Relaxed structures from a DFT study of Ar at the Σ13 (320)[001] symmetric tilt grain boundary in fcc Cu

They can include metastable forms and reference structures, such as a clean host or a free molecule. Learned potentials proposed many of the starting structures, and made any amorphous part.

A periodic cell (ArCu149), relaxed in r2SCAN with the first 24 atoms held:
150
Lattice="5.3635 6.4461 0 -5.3635 6.4461 0 0 0 25.2424" pbc="T T T"
Cu -1.787 2.502 0
Cu 1.788 2.502 0
Cu -3.575 6.273 0
Cu 0 6.273 0
Cu 3.576 6.273 0
Cu 0 8.948 0
Cu -1.787 4.928 1.133
Cu 1.788 4.928 1.133
Cu 0 11.374 1.133
Cu 0 1.008 1.271
Cu -1.787 7.453 1.271
Cu 1.788 7.454 1.271
Cu 0 3.432 1.736
Cu -1.787 9.878 1.736
Cu 1.788 9.878 1.736
Cu 0 3.432 23.506
Cu -1.787 9.878 23.506
Cu 1.788 9.878 23.506
Cu 0 1.008 23.971
Cu -1.787 7.453 23.971
Cu 1.788 7.454 23.971
Cu -1.787 4.928 24.109
Cu 1.788 4.928 24.109
Cu 0 11.374 24.109
Cu 0.002 5.949 2.439
Cu -3.576 5.952 2.433
Cu 3.574 5.95 2.439
Cu -3.575 8.447 2.701
Cu -0.001 8.446 2.699
Cu 3.576 8.446 2.701
Cu -1.782 4.419 3.42
Cu 1.788 4.419 3.424
Cu -0.006 10.864 3.419
Cu -0.002 0.499 3.793
Cu -1.786 6.946 3.792
Cu 1.788 6.948 3.798
Cu 0.004 2.946 4.26
Cu -1.792 9.392 4.26
Cu 1.787 9.395 4.255
Cu -3.575 5.428 4.836
Cu 0.007 5.429 4.857
Cu 3.57 5.429 4.857
Cu -3.576 7.918 5.23
Cu -0.003 7.923 5.23
Cu 3.577 7.923 5.231
Cu -1.778 3.93 5.81
Cu 1.788 3.929 5.828
Cu -0.01 10.377 5.81
Cu -1.784 6.415 6.266
Cu 1.787 6.422 6.28
Cu -0.005 12.861 6.267
Cu 0.008 2.452 6.726
Cu -1.798 8.898 6.726
Cu 1.787 8.901 6.714
Cu -3.576 4.92 7.26
Cu 0.012 4.917 7.319
Cu 3.564 4.917 7.318
Cu -3.577 7.391 7.696
Cu -0.003 7.406 7.696
Cu 3.576 7.405 7.696
Cu -1.773 3.444 8.237
Cu -0.015 9.89 8.237
Cu 1.787 3.438 8.298
Cu -1.787 5.89 8.745
Cu -0.002 12.336 8.746
Cu 1.788 5.889 8.774
Cu 0.027 1.951 9.136
Cu -1.816 8.398 9.135
Cu 1.787 8.423 9.136
Cu -3.576 4.434 9.709
Cu 0.023 4.391 9.856
Cu 3.552 4.391 9.856
Cu -0.007 6.883 10.118
Cu 3.582 6.884 10.119
Cu -3.576 6.888 10.168
Cu -1.76 2.938 10.639
Cu -0.03 9.384 10.638
Cu 1.787 2.929 10.859
Cu 1.787 5.319 11.35
Cu -1.745 5.45 11.257
Cu -0.043 11.895 11.256
Cu 1.787 7.75 11.431
Cu -0.052 1.499 11.481
Cu -1.737 7.945 11.479
Cu -0.022 3.876 12.622
Cu -0.003 6.52 12.622
Cu 3.578 6.52 12.622
Cu -3.575 6.762 12.623
Ar 1.789 10.173 12.622
Cu -1.768 10.323 12.62
Cu -0.052 1.498 13.765
Cu 1.788 7.751 13.812
Cu -1.736 7.946 13.764
Cu 1.787 5.319 13.894
Cu -1.745 5.451 13.989
Cu -0.042 11.896 13.988
Cu 1.787 2.929 14.384
Cu -1.758 2.939 14.606
Cu -0.027 9.384 14.604
Cu -3.575 6.888 15.077
Cu -0.006 6.885 15.125
Cu 3.582 6.883 15.125
Cu 0.024 4.392 15.388
Cu 3.553 4.391 15.386
Cu -3.575 4.434 15.534
Cu 0.027 1.951 16.109
Cu -1.814 8.398 16.107
Cu 1.79 8.423 16.107
Cu -1.785 5.891 16.499
Cu 1.788 5.889 16.47
Cu -0.002 12.336 16.498
Cu 1.788 3.438 16.945
Cu -1.773 3.445 17.007
Cu -0.014 9.89 17.006
Cu -3.575 7.392 17.548
Cu 0 7.406 17.548
Cu 3.577 7.406 17.547
Cu 0.012 4.917 17.925
Cu 3.563 4.916 17.924
Cu -3.576 4.92 17.983
Cu 0.01 2.452 18.518
Cu -1.797 8.898 18.517
Cu 1.788 8.901 18.529
Cu -1.783 6.415 18.977
Cu 1.788 6.422 18.964
Cu -0.004 12.862 18.976
Cu -1.777 3.93 19.433
Cu 1.788 3.929 19.415
Cu -0.01 10.377 19.432
Cu -3.575 7.918 20.013
Cu -0.001 7.923 20.013
Cu 3.58 7.923 20.013
Cu -3.575 5.429 20.405
Cu 0.006 5.429 20.386
Cu 3.57 5.429 20.385
Cu 0.005 2.947 20.984
Cu -1.791 9.392 20.983
Cu 1.788 9.395 20.988
Cu -0.001 0.499 21.45
Cu 1.789 6.948 21.445
Cu -1.787 6.946 21.451
Cu -1.783 4.419 21.823
Cu 1.788 4.419 21.819
Cu -0.005 10.865 21.823
Cu -3.575 8.446 22.542
Cu 0 8.446 22.543
Cu 3.577 8.446 22.542
Cu -3.575 5.951 22.809
Cu 0.002 5.95 22.803
Cu 3.573 5.951 22.803

A periodic cell (ArCu149), relaxed in r2SCAN with the first 24 atoms held:
150
Lattice="5.3635 6.4461 0 -5.3635 6.4461 0 0 0 25.2424" pbc="T T T"
Cu -1.787 2.502 0
Cu 1.788 2.502 0
Cu -3.575 6.273 0
Cu 0 6.273 0
Cu 3.576 6.273 0
Cu 0 8.948 0
Cu -1.787 4.928 1.133
Cu 1.788 4.928 1.133
Cu 0 11.374 1.133
Cu 0 1.008 1.271
Cu -1.787 7.453 1.271
Cu 1.788 7.454 1.271
Cu 0 3.432 1.736
Cu -1.787 9.878 1.736
Cu 1.788 9.878 1.736
Cu 0 3.432 23.506
Cu -1.787 9.878 23.506
Cu 1.788 9.878 23.506
Cu 0 1.008 23.971
Cu -1.787 7.453 23.971
Cu 1.788 7.454 23.971
Cu -1.787 4.928 24.109
Cu 1.788 4.928 24.109
Cu 0 11.374 24.109
Cu 0.001 5.949 2.441
Cu -3.574 5.951 2.439
Cu 3.574 5.95 2.439
Cu -3.574 8.448 2.702
Cu 0 8.446 2.704
Cu 3.574 8.448 2.702
Cu -1.786 4.419 3.426
Cu 1.786 4.418 3.426
Cu 0 10.868 3.421
Cu 0 0.504 3.791
Cu -1.785 6.949 3.798
Cu 1.785 6.948 3.798
Cu 0 2.948 4.263
Cu -1.787 9.396 4.265
Cu 1.787 9.395 4.266
Cu -3.567 5.431 4.853
Cu 0.001 5.429 4.861
Cu 3.568 5.431 4.854
Cu -3.573 7.926 5.23
Cu -0.001 7.923 5.242
Cu 3.572 7.925 5.23
Cu -1.782 3.932 5.832
Cu 1.783 3.932 5.83
Cu 0 10.384 5.812
Cu -1.779 6.423 6.281
Cu 1.779 6.422 6.281
Cu -0.001 12.863 6.255
Cu 0 2.457 6.73
Cu -1.788 8.908 6.731
Cu 1.788 8.907 6.731
Cu -3.568 4.919 7.3
Cu 0 4.917 7.332
Cu 3.569 4.919 7.3
Cu -3.587 7.407 7.681
Cu -0.001 7.424 7.727
Cu 3.585 7.405 7.682
Cu -1.778 3.44 8.292
Cu 1.779 3.441 8.292
Cu 0 9.883 8.266
Cu 0 12.33 8.728
Cu -1.777 5.913 8.762
Cu 1.776 5.914 8.763
Cu 0 1.965 9.149
Cu -1.812 8.408 9.141
Cu 1.812 8.408 9.142
Cu -3.53 4.452 9.763
Cu 3.53 4.452 9.762
Cu 0 4.359 9.873
Cu -0.001 6.828 10.146
Cu -3.601 6.909 10.12
Cu 3.602 6.909 10.121
Cu -1.83 2.966 10.819
Cu 1.828 2.965 10.816
Cu 0.003 12.072 11.241
Cu -1.775 5.349 11.339
Cu 1.774 5.347 11.337
Cu -0.001 1.579 11.506
Cu -1.862 7.779 11.46
Cu 1.862 7.776 11.46
Ar -0.001 9.604 11.524
Cu -0.003 3.874 12.648
Cu -3.575 6.508 12.649
Cu 3.576 6.5 12.648
Cu 0 6.556 12.626
Cu -3.207 3.914 12.841
Cu 3.205 3.909 12.836
Cu -0.001 1.394 13.772
Cu -1.823 7.958 13.764
Cu 1.827 7.958 13.764
Cu 0.002 11.806 13.941
Cu -1.712 5.447 13.977
Cu 1.713 5.445 13.974
Cu -1.695 2.947 14.485
Cu 1.697 2.944 14.485
Cu 0.003 9.401 14.547
Cu -3.57 6.877 15.11
Cu 0.003 6.938 15.091
Cu 3.571 6.875 15.11
Cu -3.54 4.399 15.386
Cu 3.541 4.397 15.383
Cu 0.001 4.434 15.452
Cu 0 1.953 16.102
Cu -1.804 8.423 16.097
Cu 1.807 8.423 16.097
Cu -1.777 5.91 16.493
Cu 1.779 5.909 16.492
Cu 0 12.324 16.473
Cu -1.777 3.448 16.972
Cu 1.778 3.447 16.972
Cu 0.001 9.894 16.976
Cu -3.578 7.406 17.54
Cu 0.001 7.421 17.537
Cu 3.58 7.406 17.54
Cu -3.57 4.918 17.918
Cu 0 4.927 17.947
Cu 3.57 4.917 17.918
Cu 0.001 2.458 18.517
Cu -1.79 8.905 18.513
Cu 1.793 8.905 18.513
Cu -1.787 6.425 18.969
Cu 1.789 6.424 18.968
Cu 0.001 12.865 18.958
Cu -1.788 3.935 19.421
Cu 1.788 3.935 19.421
Cu 0.001 10.38 19.417
Cu -3.576 7.925 20.007
Cu 0.001 7.925 20.009
Cu 3.578 7.925 20.007
Cu -3.578 5.431 20.38
Cu 0 5.434 20.391
Cu 3.578 5.431 20.38
Cu 0 2.95 20.982
Cu -1.786 9.396 20.98
Cu 1.788 9.395 20.979
Cu 0 0.503 21.443
Cu -1.79 6.949 21.447
Cu 1.79 6.948 21.446
Cu -1.79 4.421 21.818
Cu 1.79 4.422 21.818
Cu 0.001 10.867 21.818
Cu -3.575 8.447 22.539
Cu 0.002 8.447 22.54
Cu 3.575 8.447 22.538
Cu -3.577 5.95 22.802
Cu 3.577 5.949 22.801
Cu 0 5.952 22.804

A periodic cell (ArCu150), relaxed in r2SCAN with the first 24 atoms held:
151
Lattice="5.3635 6.4461 0 -5.3635 6.4461 0 0 0 25.2424" pbc="T T T"
Cu -1.787 2.502 0
Cu 1.788 2.502 0
Cu -3.575 6.273 0
Cu 0 6.273 0
Cu 3.576 6.273 0
Cu 0 8.948 0
Cu -1.787 4.928 1.133
Cu 1.788 4.928 1.133
Cu 0 11.374 1.133
Cu 0 1.008 1.271
Cu -1.787 7.453 1.271
Cu 1.788 7.454 1.271
Cu 0 3.432 1.736
Cu -1.787 9.878 1.736
Cu 1.788 9.878 1.736
Cu 0 3.432 23.506
Cu -1.787 9.878 23.506
Cu 1.788 9.878 23.506
Cu 0 1.008 23.971
Cu -1.787 7.453 23.971
Cu 1.788 7.454 23.971
Cu -1.787 4.928 24.109
Cu 1.788 4.928 24.109
Cu 0 11.374 24.109
Cu -3.576 5.929 2.426
Cu 0.003 5.934 2.427
Cu 3.572 5.933 2.425
Cu -3.576 8.414 2.68
Cu -0.003 8.418 2.685
Cu 3.576 8.418 2.684
Cu -1.781 4.377 3.386
Cu 1.786 4.376 3.393
Cu -0.009 10.822 3.388
Cu -0.003 0.442 3.775
Cu -1.789 6.886 3.779
Cu 1.788 6.897 3.782
Cu 0.008 2.88 4.221
Cu -1.8 9.324 4.224
Cu 1.786 9.331 4.213
Cu -3.579 5.346 4.813
Cu 0.006 5.36 4.819
Cu 3.565 5.357 4.815
Cu -3.581 7.817 5.197
Cu -0.013 7.831 5.204
Cu 3.587 7.836 5.203
Cu -1.775 3.842 5.724
Cu -0.019 10.281 5.731
Cu 1.784 3.838 5.757
Cu -0.007 12.737 6.236
Cu -1.797 6.291 6.252
Cu 1.793 6.317 6.25
Cu 1.786 8.781 6.627
Cu 0.026 2.335 6.657
Cu -1.822 8.767 6.659
Cu -3.584 4.777 7.239
Cu 0.025 4.812 7.244
Cu 3.554 4.786 7.245
Cu -3.596 7.228 7.672
Cu -0.02 7.254 7.66
Cu 3.591 7.253 7.664
Cu -1.768 3.318 8.056
Cu -0.033 9.741 8.072
Cu 1.786 3.289 8.199
Cu -0.023 12.142 8.727
Cu -1.809 5.72 8.761
Cu 1.833 5.736 8.754
Cu 0.018 1.739 9.04
Cu 1.791 8.214 8.99
Cu -1.867 8.19 9.052
Cu 0.008 4.291 9.663
Cu 1.743 10.642 9.738
Cu 3.541 4.261 9.76
Cu -3.637 6.56 10.146
Cu 0.046 6.671 10.111
Cu 3.683 6.734 10.189
Cu -1.777 2.765 10.285
Cu -0.072 9.145 10.304
Ar 1.339 2.598 11.4
Cu -1.756 5.03 11.397
Cu 1.857 5.382 11.351
Cu -1.756 7.549 11.382
Cu 1.813 7.877 11.38
Cu -0.03 11.499 11.397
Cu -1.702 2.521 12.497
Cu -0.067 8.971 12.52
Cu -3.582 6.388 12.628
Cu 0.036 6.501 12.64
Cu 3.646 6.527 12.627
Cu 1.797 10.423 12.984
Cu -1.836 10.509 13
Cu -0.002 4.104 13.133
Cu 0.052 1.469 13.738
Cu -1.857 7.96 13.746
Cu 1.808 7.982 13.786
Cu -1.795 5.472 14.039
Cu 1.816 5.497 14.031
Cu 0.007 11.871 14.021
Cu 1.786 3.028 14.597
Cu -1.746 3.04 14.735
Cu -0.013 9.474 14.749
Cu -3.578 6.933 15.11
Cu -0.005 6.968 15.115
Cu 3.605 6.962 15.113
Cu -3.567 4.475 15.546
Cu 3.559 4.493 15.534
Cu 0.035 4.514 15.568
Cu 0.038 2.015 16.124
Cu -1.814 8.455 16.131
Cu 1.802 8.461 16.157
Cu -1.785 5.957 16.539
Cu 1.804 5.984 16.54
Cu 0.003 12.393 16.537
Cu -1.768 3.5 17.09
Cu 1.796 3.502 17.056
Cu -0.009 9.942 17.092
Cu -3.574 7.444 17.57
Cu -0.004 7.46 17.566
Cu 3.598 7.461 17.566
Cu -3.573 4.966 18.003
Cu 0.014 4.982 18.004
Cu 3.574 4.976 17.999
Cu 0.016 2.493 18.555
Cu -1.793 8.936 18.557
Cu 1.794 8.941 18.565
Cu 0.004 0.011 19.006
Cu -1.784 6.458 19.006
Cu 1.795 6.47 19.004
Cu -1.777 3.969 19.478
Cu 1.793 3.97 19.47
Cu -0.003 10.415 19.479
Cu -3.572 7.949 20.039
Cu 0.001 7.954 20.035
Cu 3.583 7.954 20.035
Cu -3.573 5.459 20.425
Cu 0.007 5.465 20.425
Cu 3.576 5.464 20.425
Cu 0.005 2.97 21.006
Cu -1.788 9.415 21.007
Cu 1.79 9.417 21.009
Cu 0.001 0.522 21.47
Cu -1.785 6.967 21.47
Cu 1.791 6.971 21.47
Cu -1.785 4.437 21.841
Cu 1.79 4.438 21.839
Cu -0.001 10.883 21.842
Cu -3.574 8.458 22.557
Cu 0 8.458 22.554
Cu 3.577 8.459 22.554
Cu -3.575 5.962 22.82
Cu 0.002 5.961 22.82
Cu 3.576 5.963 22.821

A periodic cell (Cu150), relaxed in r2SCAN with the first 24 atoms held:
150
Lattice="5.3635 6.4461 0 -5.3635 6.4461 0 0 0 25.2424" pbc="T T T"
Cu -1.787 2.502 0
Cu 1.788 2.502 0
Cu -3.575 6.273 0
Cu 0 6.273 0
Cu 3.576 6.273 0
Cu 0 8.948 0
Cu -1.787 4.928 1.133
Cu 1.788 4.928 1.133
Cu 0 11.374 1.133
Cu 0 1.008 1.271
Cu -1.787 7.453 1.271
Cu 1.788 7.454 1.271
Cu 0 3.432 1.736
Cu -1.787 9.878 1.736
Cu 1.788 9.878 1.736
Cu 0 3.432 23.506
Cu -1.787 9.878 23.506
Cu 1.788 9.878 23.506
Cu 0 1.008 23.971
Cu -1.787 7.453 23.971
Cu 1.788 7.454 23.971
Cu -1.787 4.928 24.109
Cu 1.788 4.928 24.109
Cu 0 11.374 24.109
Cu -3.58 5.951 2.437
Cu 0 5.958 2.441
Cu 3.566 5.953 2.438
Cu -3.583 8.444 2.701
Cu -0.005 8.448 2.704
Cu 3.576 8.448 2.706
Cu -1.782 4.428 3.413
Cu 1.772 4.425 3.421
Cu -0.018 10.867 3.407
Cu -0.013 0.497 3.798
Cu -1.799 6.948 3.801
Cu 1.785 6.959 3.807
Cu 1.786 9.403 4.244
Cu -0.003 2.948 4.264
Cu -1.817 9.392 4.252
Cu -3.59 5.429 4.841
Cu 3.548 5.435 4.854
Cu -0.001 5.453 4.862
Cu -3.606 7.909 5.244
Cu -0.018 7.931 5.235
Cu 3.582 7.928 5.251
Cu 1.76 3.943 5.82
Cu -1.774 3.953 5.785
Cu -0.039 10.383 5.767
Cu -1.817 6.424 6.29
Cu 1.789 6.444 6.303
Cu -0.033 12.847 6.285
Cu 0.002 2.458 6.749
Cu -1.849 8.899 6.703
Cu 1.787 8.917 6.677
Cu -3.607 4.922 7.272
Cu 3.519 4.922 7.326
Cu 0.016 4.96 7.32
Cu -3.653 7.388 7.742
Cu -0.027 7.426 7.697
Cu 3.597 7.413 7.749
Cu -0.054 9.907 8.12
Cu -1.767 3.475 8.16
Cu 1.747 3.444 8.304
Cu -1.832 5.897 8.763
Cu 1.811 5.933 8.823
Cu -0.077 12.318 8.808
Cu -1.89 8.386 9.091
Cu 1.796 8.423 9.055
Cu 0.001 1.962 9.258
Cu -3.632 4.453 9.74
Cu 0.052 4.419 9.81
Cu 3.434 4.383 9.933
Cu -0.057 6.9 10.124
Cu -3.672 6.877 10.207
Cu 3.651 6.928 10.297
Cu -0.063 9.367 10.371
Cu -1.836 3.091 10.468
Cu -1.731 5.413 11.274
Cu 1.667 5.424 11.337
Cu -1.909 8.018 11.427
Cu 1.729 7.974 11.397
Cu 0.035 11.674 11.366
Cu -1.529 2.069 12.41
Cu 3.129 3.808 12.579
Cu -3.487 6.432 12.606
Cu -0.048 6.653 12.616
Cu -0.05 9.234 12.614
Cu 2.107 10.343 12.619
Cu -0.006 3.994 12.69
Cu 3.579 6.206 12.661
Cu 0.146 1.22 13.674
Cu 1.814 7.935 13.763
Cu -1.828 7.959 13.772
Cu 1.686 5.386 13.944
Cu 0.103 11.602 13.893
Cu -1.708 5.38 13.97
Cu 1.689 2.922 14.438
Cu -1.659 2.924 14.575
Cu 0.032 9.312 14.86
Cu 3.621 6.835 15.04
Cu -3.517 6.797 15.098
Cu 0.003 6.87 15.109
Cu 3.53 4.356 15.36
Cu -3.485 4.337 15.453
Cu 0.028 4.4 15.485
Cu 0.051 1.883 16.055
Cu 1.874 8.349 16.142
Cu -1.829 8.368 16.141
Cu 0.019 12.247 16.436
Cu -1.755 5.855 16.514
Cu 1.822 5.872 16.471
Cu -1.725 3.394 17.014
Cu 1.786 3.406 16.975
Cu 0.015 9.856 17.11
Cu -3.578 7.346 17.543
Cu 3.635 7.348 17.523
Cu 0.021 7.386 17.543
Cu 3.579 4.877 17.926
Cu -3.545 4.877 17.951
Cu 0.035 4.903 17.958
Cu 0.028 2.411 18.512
Cu -1.796 8.865 18.544
Cu 1.83 8.866 18.543
Cu -1.771 6.394 18.977
Cu 1.815 6.397 18.96
Cu 0.015 12.81 18.961
Cu -1.754 3.908 19.438
Cu 1.798 3.905 19.431
Cu 0.011 10.35 19.47
Cu -3.572 7.889 20.016
Cu 0.015 7.902 20.013
Cu 3.602 7.893 20.006
Cu -3.56 5.404 20.397
Cu 0.02 5.418 20.396
Cu 3.583 5.405 20.391
Cu 0.013 2.928 20.985
Cu -1.785 9.373 20.996
Cu 1.807 9.377 20.992
Cu 0.007 0.479 21.446
Cu -1.779 6.932 21.449
Cu 1.801 6.934 21.445
Cu -1.773 4.409 21.826
Cu 1.794 4.409 21.824
Cu 0.007 10.852 21.835
Cu -3.574 8.437 22.544
Cu 0.005 8.438 22.542
Cu 3.582 8.438 22.541
Cu -3.571 5.944 22.805
Cu 0.007 5.947 22.807
Cu 3.579 5.944 22.805

A periodic cell (ArCu150), relaxed in r2SCAN with the first 24 atoms held:
151
Lattice="5.3635 6.4461 0 -5.3635 6.4461 0 0 0 25.2424" pbc="T T T"
Cu -1.787 2.502 0
Cu 1.788 2.502 0
Cu -3.575 6.273 0
Cu 0 6.273 0
Cu 3.576 6.273 0
Cu 0 8.948 0
Cu -1.787 4.928 1.133
Cu 1.788 4.928 1.133
Cu 0 11.374 1.133
Cu 0 1.008 1.271
Cu -1.787 7.453 1.271
Cu 1.788 7.454 1.271
Cu 0 3.432 1.736
Cu -1.787 9.878 1.736
Cu 1.788 9.878 1.736
Cu 0 3.432 23.506
Cu -1.787 9.878 23.506
Cu 1.788 9.878 23.506
Cu 0 1.008 23.971
Cu -1.787 7.453 23.971
Cu 1.788 7.454 23.971
Cu -1.787 4.928 24.109
Cu 1.788 4.928 24.109
Cu 0 11.374 24.109
Cu -3.578 5.946 2.429
Cu 0.001 5.948 2.423
Cu 3.579 5.949 2.429
Cu -3.574 8.441 2.688
Cu -0.001 8.44 2.688
Cu 3.575 8.441 2.688
Cu -1.793 4.409 3.398
Cu 1.797 4.412 3.406
Cu -0.003 10.856 3.41
Cu 0.002 0.493 3.783
Cu -1.79 6.932 3.778
Cu 1.79 6.936 3.777
Cu 0.004 2.936 4.232
Cu -1.784 9.378 4.24
Cu 1.78 9.379 4.237
Cu -3.585 5.413 4.833
Cu 0.003 5.413 4.813
Cu 3.584 5.419 4.835
Cu -3.569 7.902 5.21
Cu -0.006 7.896 5.206
Cu 3.575 7.908 5.208
Cu -1.797 3.912 5.756
Cu 1.805 3.913 5.778
Cu -0.005 10.356 5.798
Cu -1.795 6.382 6.244
Cu 1.792 6.397 6.239
Cu 0.002 12.85 6.257
Cu 0.013 2.43 6.673
Cu -1.779 8.87 6.697
Cu 1.765 8.869 6.684
Cu 0.006 4.893 7.22
Cu -3.596 4.889 7.279
Cu 3.592 4.901 7.278
Cu -3.559 7.368 7.674
Cu -0.018 7.351 7.666
Cu 3.573 7.388 7.67
Cu -1.801 3.417 8.118
Cu 1.817 3.42 8.185
Cu -0.016 9.853 8.249
Cu -1.795 5.83 8.733
Cu 1.79 5.87 8.696
Cu -0.001 12.311 8.74
Cu 0.03 1.928 9.079
Cu -1.756 8.347 9.112
Cu 1.73 8.361 9.083
Cu 0.02 4.393 9.657
Cu 3.601 4.376 9.799
Cu 1.733 10.798 9.801
Cu -3.565 6.815 10.114
Cu -0.022 6.83 10.147
Cu 3.576 6.871 10.093
Cu -1.793 2.924 10.406
Cu 1.847 2.868 10.546
Cu -0.044 9.342 10.792
Cu 1.862 5.464 11.152
Cu -1.831 5.32 11.285
Cu -0.012 11.752 11.311
Cu 0.016 1.306 11.409
Cu 1.78 7.922 11.439
Cu -1.843 7.87 11.474
Cu -1.763 2.46 12.622
Ar 0.508 3.832 12.621
Cu 3.566 6.436 12.622
Cu -3.581 6.483 12.622
Cu -0.012 6.716 12.623
Cu -1.651 10.258 12.622
Cu 1.65 10.339 12.619
Cu 0.017 1.308 13.833
Cu -1.842 7.868 13.772
Cu 1.78 7.923 13.806
Cu -0.012 11.752 13.931
Cu -1.831 5.321 13.957
Cu 1.862 5.464 14.092
Cu -0.044 9.342 14.451
Cu 1.849 2.869 14.698
Cu -1.789 2.924 14.839
Cu -3.564 6.814 15.129
Cu -0.021 6.83 15.098
Cu 3.578 6.872 15.149
Cu 3.603 4.378 15.445
Cu 1.734 10.797 15.44
Cu 0.021 4.393 15.587
Cu -1.756 8.347 16.133
Cu 0.033 1.928 16.164
Cu 1.731 8.361 16.161
Cu -1.796 5.829 16.509
Cu 1.792 5.871 16.547
Cu 0 12.311 16.503
Cu -0.015 9.853 16.994
Cu -1.8 3.417 17.126
Cu 1.819 3.42 17.058
Cu -3.557 7.368 17.569
Cu -0.016 7.351 17.578
Cu 3.576 7.387 17.573
Cu -3.597 4.888 17.962
Cu 0.006 4.893 18.023
Cu 3.592 4.901 17.966
Cu -1.777 8.87 18.547
Cu 0.016 2.43 18.569
Cu 1.766 8.869 18.56
Cu -1.794 6.381 18.999
Cu 1.793 6.397 19.003
Cu 0.003 12.85 18.987
Cu -0.005 10.356 19.445
Cu -1.798 3.912 19.487
Cu 1.806 3.913 19.464
Cu -3.567 7.902 20.033
Cu -0.005 7.897 20.037
Cu 3.576 7.908 20.035
Cu -3.586 5.413 20.41
Cu 0.003 5.413 20.429
Cu 3.583 5.42 20.409
Cu 0.006 2.936 21.011
Cu -1.783 9.378 21.003
Cu 1.781 9.379 21.006
Cu 0.002 0.493 21.46
Cu -1.79 6.932 21.464
Cu 1.789 6.937 21.465
Cu -1.793 4.41 21.843
Cu 1.797 4.412 21.836
Cu -0.003 10.857 21.832
Cu -3.573 8.441 22.554
Cu -0.001 8.441 22.554
Cu 3.575 8.441 22.554
Cu -3.578 5.948 22.814
Cu 0.001 5.948 22.819
Cu 3.578 5.949 22.813

A periodic cell (ArCu149), relaxed in r2SCAN with the first 24 atoms held:
150
Lattice="5.3635 6.4461 0 -5.3635 6.4461 0 0 0 25.2424" pbc="T T T"
Cu -1.787 2.502 0
Cu 1.788 2.502 0
Cu -3.575 6.273 0
Cu 0 6.273 0
Cu 3.576 6.273 0
Cu 0 8.948 0
Cu -1.787 4.928 1.133
Cu 1.788 4.928 1.133
Cu 0 11.374 1.133
Cu 0 1.008 1.271
Cu -1.787 7.453 1.271
Cu 1.788 7.454 1.271
Cu 0 3.432 1.736
Cu -1.787 9.878 1.736
Cu 1.788 9.878 1.736
Cu 0 3.432 23.506
Cu -1.787 9.878 23.506
Cu 1.788 9.878 23.506
Cu 0 1.008 23.971
Cu -1.787 7.453 23.971
Cu 1.788 7.454 23.971
Cu -1.787 4.928 24.109
Cu 1.788 4.928 24.109
Cu 0 11.374 24.109
Cu -3.576 5.926 2.427
Cu 0.006 5.923 2.446
Cu 3.571 5.923 2.446
Cu -3.576 8.416 2.689
Cu -0.003 8.414 2.693
Cu 3.578 8.413 2.693
Cu -1.774 4.369 3.41
Cu 1.789 4.371 3.425
Cu -0.013 10.816 3.41
Cu -0.001 0.436 3.783
Cu -1.787 6.882 3.782
Cu 1.788 6.886 3.804
Cu 0.009 2.878 4.25
Cu -1.798 9.324 4.249
Cu 1.788 9.324 4.232
Cu -3.576 5.337 4.809
Cu 0.013 5.342 4.871
Cu 3.565 5.342 4.87
Cu -3.577 7.816 5.203
Cu -0.009 7.823 5.208
Cu 3.583 7.821 5.208
Cu -1.773 3.824 5.785
Cu 1.787 3.827 5.843
Cu -0.014 10.27 5.785
Cu -1.802 6.279 6.249
Cu 1.788 6.288 6.305
Cu 0.013 12.724 6.25
Cu 0.036 2.314 6.685
Cu -1.825 8.762 6.684
Cu 1.787 8.785 6.662
Cu -3.575 4.776 7.245
Cu 0.006 4.751 7.357
Cu 3.57 4.751 7.357
Cu -0.043 7.238 7.639
Cu 3.618 7.238 7.641
Cu -3.577 7.235 7.684
Cu -1.748 3.25 8.168
Cu -0.04 9.696 8.167
Cu 1.788 3.259 8.361
Cu -1.787 5.744 8.744
Cu 0.001 12.189 8.744
Cu 1.787 5.629 8.816
Cu 1.787 8.024 8.946
Cu -0.02 1.807 9.082
Cu -1.769 8.252 9.078
Cu -0.099 4.156 9.982
Cu -1.691 10.599 9.982
Cu -0.019 6.7 10.107
Cu 3.594 6.697 10.107
Cu -3.574 6.868 10.127
Ar 1.792 10.305 10.178
Cu 1.784 2.911 11.002
Cu 1.787 5.335 11.332
Cu 1.79 7.764 11.321
Cu -0.046 1.424 11.369
Cu -1.742 7.881 11.367
Cu -1.692 5.395 11.502
Cu -0.094 11.834 11.5
Cu -1.775 2.834 12.147
Cu -0.005 9.279 12.147
Cu -3.574 6.749 12.602
Cu 0.042 6.727 12.632
Cu 3.536 6.722 12.632
Cu 0.157 4.131 12.775
Cu 3.419 4.126 12.77
Cu 1.791 10.728 13.075
Cu 1.792 8.237 13.647
Cu -0.009 1.723 13.682
Cu -1.776 8.169 13.682
Cu 1.789 5.641 13.979
Cu -1.737 5.652 13.992
Cu -0.048 12.097 13.99
Cu -1.764 3.218 14.546
Cu 1.789 3.161 14.461
Cu -0.019 9.664 14.545
Cu -3.574 7.109 15.056
Cu 0.026 7.136 15.073
Cu 3.554 7.135 15.072
Cu 0.032 4.629 15.435
Cu 3.546 4.628 15.434
Cu -3.574 4.649 15.515
Cu 0.01 2.154 16.057
Cu -1.795 8.6 16.056
Cu 1.79 8.619 16.063
Cu -1.768 6.096 16.485
Cu 1.789 6.105 16.491
Cu -0.017 12.541 16.484
Cu -1.772 3.621 16.983
Cu 1.789 3.613 16.961
Cu -0.014 10.066 16.982
Cu -3.575 7.565 17.516
Cu 0.002 7.581 17.525
Cu 3.576 7.581 17.524
Cu 0.01 5.078 17.935
Cu 3.567 5.077 17.934
Cu -3.575 5.078 17.953
Cu 0.008 2.591 18.5
Cu -1.793 9.037 18.499
Cu 1.789 9.044 18.506
Cu -0.002 0.103 18.962
Cu -1.785 6.55 18.963
Cu 1.789 6.557 18.967
Cu -1.781 4.049 19.42
Cu 1.789 4.047 19.415
Cu -0.005 10.496 19.419
Cu -3.575 8.021 19.998
Cu -0.002 8.026 20.002
Cu 3.579 8.025 20.002
Cu -3.575 5.523 20.393
Cu 0.003 5.524 20.387
Cu 3.573 5.525 20.387
Cu 0.002 3.022 20.974
Cu -1.79 9.468 20.974
Cu 1.789 9.47 20.976
Cu 0.001 0.565 21.447
Cu -1.788 7.012 21.447
Cu 1.788 7.015 21.448
Cu -1.786 4.473 21.815
Cu 1.788 4.474 21.815
Cu -0.001 10.92 21.815
Cu -3.575 8.481 22.537
Cu 0 8.481 22.537
Cu 3.576 8.481 22.537
Cu -3.576 5.977 22.809
Cu 0 5.978 22.806
Cu 3.576 5.978 22.806
